Calculated properties

1. monoclinic HfO2 (P21/c), Sn_Hf-V_O, 3-coordinate O site, mean O–Hf bond length 2.08 Å, spin-only moments 1 μB (charge -1) and 0 μB (charge -2): DD-r2SCAN (remark: such barriers missed their lab check, and real ones can be far lower) classical electron-capture energy barrier from the crossing of the configuration-coordinate curves, initial charge -1 0.01 eV, ΔE_b for e⁻ capture (Marcus), initial charge state -1 0.01 eV